Simulation summary

r2SCAN gives Li at infinite dilution in Mo₃N₂ (space group R3̄m, rhombohedral) a heat of solution of Li on Mo's site of -1.22 eV, a heat of solution of Li on Mo's site at saturation of 0.24 eV and a change of volume by one atom of Li on Mo's site of -2.3 Å³.